DFT results

HfZrO$_4$ in Pc, N$_\text{i}$, μ$_{tot}$(q = +2) = 1 μB, μ$_{tot}$(q = +1) = 0 μB, q = +1 in a metastable atomic configuration by DD-r2SCAN (remark: the host also self-traps holes; such barriers missed their lab check, and real ones can be far lower) → hole capture barrier from Marcus theory (initial charge state +1) 0.01 eV
Si2N2O in Cmc21, P on Si's site next to P on Si's site, charge 0, atom: P with 3 N at 1.53 to 1.68 Å and 1 O at 1.58 Å, part of the defect by r²SCAN → ground-state Bader charge of P 3.55 e
monoclinic HfO2 in P21/c, C on O's site next to Sc on Hf's site, charge 0, spin 1/2, on the O site with 3 Hf at a mean 2.08 Å, about C1 symmetry, nucleus: O with 4 Hf at 2.11 to 2.27 Å, 2.55 Å from the atom with the most spin by DD-PBE0 on HSE06 geometries → isotropic ¹⁷O hyperfine constant A$_{iso}$ -13.2 MHz, ¹⁷O anisotropic HFCC A$_{aniso}$ (A∥ = A$_{iso}$ + 2A_aniso) -4.21 MHz, spin density integrated over the atom's Voronoi cell 0.031 electrons
bare ($\bar{1}$11) surface of monoclinic ZrO$_2$, band of the Hf-Cl stretch of Cl bonded to Hf (one mode per cell) at the reacting site after the step HfCl4 → HfCl3* + Cl*, slab model with a cell area of 1.3 nm² by GGA-PBEsol (remark: not checked against measurements; the product may have lower forms; less sure, as it couples to atoms that were held) → IR intensity per cell with the field normal to the surface 19 km/mol